First-principles data

compound	space group	system	method	remark	specific surface energy [J m-2]
GeSiN2O	P21	(001) face, 9.6 Å thin film	PW91	doubtful: it includes the strain energy of another functional's geometry	1.51
Al4SiO8	C2/m	(001) surface, 7.4 Å film	DFT (PBEsol)	-	1.69
PdSeS	Pca21	(010) face, 17.1 Å thin film	PET-OMAD-S (machine-learned potential)	-	0.81
thorium monosulphide (ThS)	Fm-3m	(110) face, 6.0 Å thin film	DFT (PBEsol)	-	1.41